Simulation summary

At the rev-vdW-DF2 level, Mo_Al in NiAl(100) (Al-terminated, top-plane site) (remark: this method missed its lab check on pure metals; the clean slab may be magnetic) shows a formation energy of substitutional Mo on the Al site (referenced to the elemental solids) of 2.07 eV.

According to transition-state theory with Eckart tunneling on r2SCAN-D4//ωB97X-D3(BJ), the gas-phase oxidative addition Ru(CH3)Cp(CO) + H2O → RuH(CH3)Cp(OH)(CO) (remark: the same calculation in ωB97M-V missed its lab check on rates; may be far slower at low pressure) has a log10 k at 100 °C (high-pressure limit, k in cm³ molecule⁻¹ s⁻¹) of -16.1, a log10 k at 200 °C (high-pressure limit, k in cm³ molecule⁻¹ s⁻¹) of -15.7, a log10 k at 300 °C (high-pressure limit, k in cm³ molecule⁻¹ s⁻¹) of -15.3 and a log10 k at 400 °C (high-pressure limit, k in cm³ molecule⁻¹ s⁻¹) of -15.1.

At the r2SCAN+rVV10 level, a gain peak (mostly the umbrella of CH3 bonded to N) in the infrared difference spectrum (after less before, reacting groups only, field normal to the surface, 20 cm-1 line width) of the step Hf(NMe2)4 → Hf(NMe2)3* + NMe2* on uncovered (111) face of iridium (lateral cell size 1.0 nm²) (remark: such values missed their lab check in r2SCAN+rVV10; the product may have lower forms) shows an ω_harm of 1447 cm-1.

According to r2SCAN-D4/SMD//B3LYP-D4, the reaction of H3PO4 with the hafnium silicate model compound Hf(OH)3-OSi(OH)3 to break the Hf–O bond under aqueous conditions (3 extra explicit H2O, [etchant] = 1 M, incoming ligand coordinates to the metal first) (remark: this method missed its lab check; the metal has fewer neighbors than in many solids, so may react far more easily than its film; the metal may hold too few waters; ωB97M-V's barriers on metals are below measured ones; forms with a further bridge, which can be much lower, were left out) has a base-10 logarithm of the per-bond Eyring rate in s⁻¹ at 25 °C and an etchant concentration of 1 mol L⁻¹ of 3.8.

According to r2SCAN on HSE06 geometries, a vanadium-for-Si substitution in beta-N4Si3 (charge -1, spin 1, about Cs symmetry, nucleus: V with 4 N at 1.88 to 1.94 Å, part of the defect and with the most spin) has a net spin within the atom's Voronoi cell of 1.778 electrons.

According to HSE06, the point defect Re_Al in Al2MgO4 spinel has a dNN(Re–O) at q = 0 of 2.06 Å, a Re dopant offset from the lattice site at q = 0 of 0.00 Å, a dNN(Re–O) at q = -1 of 2.13 Å, a Re dopant offset from the lattice site at q = -1 of 0.01 Å, a dNN(Re–O) at q = -2 of 2.19 Å and a Re dopant offset from the lattice site at q = -2 of 0.18 Å.

At the transition-state theory on r2SCAN+rVV10 level, one HF molecule in borophosphosilicate glass with a 3:2:14 molar ratio of boron to phosphorus to silicon (model composition Si28B6P4O75) (at one cell's bottleneck, in a ring of 7 Si, 1 B, 3 P and 11 O atoms, centred 2.33 Å from the nearest atom of the undisturbed glass, closest contact H to O 1.65 Å) (remark: not checked against measurements; the glass is a bond-switching model; may hold only below about 10^1 Pa; for the intact gas, which may also react with the glass; uncertain by an order of magnitude or more; a real film may be far more permeable) shows a base-10 logarithm of the gas permeability of that cell in mol/(m·s·Pa) at 25 °C in the dilute limit of -12.3.

At the r2SCAN+rVV10//rev-vdW-DF2 level, N2* on Al-terminated Ni2Al3(10-11) (remark: the same calculation in rev-vdW-DF2 missed its lab check) shows an E_ads (negative if bound) of -1.36 eV and a formation energy with NH3(g) and H2(g) as reference states of 0.63 eV.

At the PW6B95-D3(BJ)//ωB97X-D3(BJ) level, the gas-phase protolysis VOCl3 + HI → VOCl2I + HCl (remark: the same calculation in ωB97M-V missed its lab check on transition metals' reaction enthalpies) shows a 298 K reaction enthalpy of -1.8 kJ/mol.

At the HSE06 level, a nearest-neighbor Ca_Y–Si_Y pair in cubic O3Y2 (charge -1, spin 1/2, on the Y site with 6 O at a mean 2.28 Å and the Y site with 6 O at a mean 2.28 Å, about C1 symmetry, nucleus: Y with 6 O at 2.22 to 2.68 Å, 3.89 Å from the atom with the most spin) (remark: this charge is never the stable one) shows a net spin within the atom's Voronoi cell of 0.208 electrons, a PAW-sphere s spin population of the atom of 0.014 electrons, an integrated p spin density inside the atomic PAW sphere of 0.039 electrons, a d-projected spin magnetization within the atom's PAW sphere of 0.085 electrons and a f-orbital spin population in the atom's PAW sphere of 0.003 electrons.

At the HSE06 ΔSCF on r2SCAN+rVV10 geometries level, a Cl atom (in Cl4Ta; bonded to Ta, and to Hf of the surface; Cl-Ta 2.49 Å, Cl-surface Hf 2.59 Å) of the adsorbed product of the step O-H* + TaCl5 → O-TaCl4* + HCl on hydroxylated monoclinic HfO2 (-111) facet with 2.3 terminal OH and 2.3 μ-OH groups per nm² (surface coverage 0.76 nm⁻²) (remark: not checked against measurements; the product may have lower forms) shows a Cl 2p3/2 chemical shift referenced to gas-phase TaCl5, mean of 5 Cl bonded to Ta of -1.85 eV.

At the PBEsol on HSE06 geometries level, a nearest-neighbor Y_La–Vac_O pair in hexagonal La2O3 in P-3m1 (charge +1, spin 1/2, on the O site with 6 La at a mean 2.73 Å, about Cs symmetry, nucleus: La with 6 O at 2.30 to 2.72 Å, with the most spin, mean of 2 alike) shows a net spin within the atom's Voronoi cell of 0.125 electrons.

At the rev-vdW-DF2 level, the band of the rock of CH3 bonded to N (2 modes per cell) at the reacting site after the step NMe2* → NMe* + CH3* (earlier: NMe2 is adsorbed alone) on uncovered (0001) face of ruthenium (lateral cell size 1.0 nm²) (remark: such values missed their lab check in r2SCAN+rVV10; the product may have lower forms) shows an intensity-weighted mean harmonic frequency of 1062 cm-1.

According to ωB97X-D3(BJ), the pre-reactive complex for gas-phase ligand exchange between TaH2Cl3 and AlH3 to form TaH3Cl2 and AlH2Cl (total electron spin 0) has a Ta–Cl distance (bond broken in the reaction) of 2.30 Å, a Mayer bond index of the Ta-Cl bond that the reaction cleaves of 1.19, an Al–H distance (bond broken in the reaction) of 1.72 Å, a Mayer bond index of the Al-H bond that the reaction cleaves of 0.40, a separation of the tantalum and hydrogen atoms between which the reaction forms a bond of 1.88 Å and a MBO of the Ta–H bond that forms in the reaction of 0.52.

According to LAK on r2SCAN geometries, an O atom (neighbours Ga at 1.92 Å (which has 4 O), Zn at 1.95 Å (4 O), Ga at 2.00 Å (5 O), Ga at 2.01 Å (4 O); 2.87 Å from the defect) at an O vacancy (charge 0; the missing O was bonded to 2 Ga; nearest metals Ga at 1.7 Å, Ga at 1.7 Å, Zn at 2.7 Å, Ga at 2.9 Å and Zn at 3.1 Å) in amorphous InGaZnO_x (In/Ga/Zn molar ratio 1/4/1) (remark: such values missed their lab check; a learned potential made the glass) has a ¹⁷O NMR quadrupolar coupling parameter C_Q of -1.92 MHz and an asymmetry parameter of the nuclear quadrupole interaction of 0.23.

According to r2SCAN+rVV10, H-saturated diamond(100)-(2×1) (one H per dimer atom) bearing 3.0 adsorbed HF per nm² (lateral cell area of 1.01 nm²) (remark: a rebuilt layer, which a real surface needn't reach) has a broken back-bond count per simulation cell of 1.

At the LC-ωPBE-D3(BJ)/SMD//B3LYP-D4 level, the aqueous cleavage of the Si-O bond of Si(OSiH3)F2-OSiH3 (a cluster model of SiO2) by H3PO4 (4 further explicit waters, etchant at 1 mol/L, associative path) (remark: this method missed its lab check; in ωB97M-V/SMD it lies below a neighboring minimum, so is no barrier from that side) shows a relative Gibbs energy of TS2 (hydrogen transfer, 25 °C, separated reactants as zero) of 39.3 kJ/mol.

At the RPBE//rev-vdW-DF2 level, the reaction SiCl2CH3* → CH3* + SiCl2* on W(110) (remark: not checked against measurements) shows a ΔE of reaction with adsorbates at infinite separation of 0.19 eV.

At the r2SCAN on HSE06 geometries level, the point defect Pd_Al in wurtzite AlN in P63mc (charge -1, spin 1, about Cs symmetry, nucleus: Al with 4 N at 1.81 to 1.90 Å, 3.16 Å from the atom with the most spin, mean of 2 alike) (remark: the isotropic part lacks core polarization) shows a ²⁷Al isotropic hyperfine coupling constant of 2.25 MHz and a b(²⁷Al) = (A∥ − A_iso)/2 of 0.60 MHz.

At the rev-vdW-DF2 level, the dissociation of adsorbed SiH3CH3 into adsorbed SiH2CH3 and H on Co/Si-terminated CoSi(100) with 8.5 preadsorbed Cl atoms per nm² (simulation cell of 1.17 nm² in the surface plane) (remark: this method missed its lab check on clean surfaces' barriers; the surface itself rearranges) shows an energy barrier for the surface reaction from the adsorbed initial state of 0.95 eV and a transition-state energy relative to the gas-phase reactant of 0.68 eV.

At the r2SCAN+rVV10//rev-vdW-DF2 level, SiH3N(CH3)2* → N(CH3)2* + SiH3* on NbSi2(10-12) with Si termination and a CH3O precoverage of 3.9 per nm² (simulation cell of 1.53 nm² in the surface plane) (remark: the same calculation in rev-vdW-DF2 missed its lab check on clean surfaces' barriers; only an estimate, as no saddle converged; further bonds break past the saddle) shows a transition-state energy relative to the gas-phase reactant of -1.12 eV and a ΔΔE_TS (covered − clean, each vs. gas phase) of 0.34 eV.

According to HSE06, a nearest-neighbor Al_Ge–P_Ge pair in quartz-type GeO2 (charge +1, spin 1/2, about C1 symmetry, nucleus: Ge with 4 O at 1.73 to 1.75 Å, 3.99 Å from the atom with the most spin) (remark: HSE06, which gave the structure, may spread the hole too far) has a CQ(⁷³Ge) of 13.2 MHz, a nuclear quadrupole coupling asymmetry η of 0.57, a net spin within the atom's Voronoi cell of -0.001 electrons, a PAW-sphere s spin population of the atom of -0.001 electrons, an integrated p spin density inside the atomic PAW sphere of -0.001 electrons and a d-projected spin magnetization within the atom's PAW sphere of 0.001 electrons.

According to DD-r2SCAN, a nearest-neighbor W_In–Vac_Ga pair in GaInO4Zn in P2/m (cation-ordered model, 6-fold O-coordinated In site, mean neighbour distance 2.19 Å, spin moment 2 μB at charge +2 and 1 μB at charge +1) (remark: such barriers missed their lab check, and real ones can be far lower) has an electron capture barrier from Marcus theory (initial charge state +2) of 0.50 eV and a Marcus barrier for hole capture in charge state +1 of 0.00 eV.

According to LAK on r2SCAN geometries, a Zn atom (bonded to 5 O; 3.74 Å from the defect) at an O vacancy holding one H (charge -1; as H on metal; the missing O was bonded to 1 Ga and 3 Zn; nearest metals Zn at 1.7 Å, Ga at 1.9 Å, Zn at 1.9 Å, Zn at 2.0 Å and Zn at 3.5 Å) in amorphous Ga-Zn oxide (Ga:Zn = 1:2) (remark: such values missed their lab check; a learned potential made the glass; it may ionize in a larger cell; metals trap two of the electrons, and in HSE06 such forms are almost never as stable as charge +1) has a nuclear quadrupole coupling constant C_Q of ⁶⁷Zn of 33.3 MHz.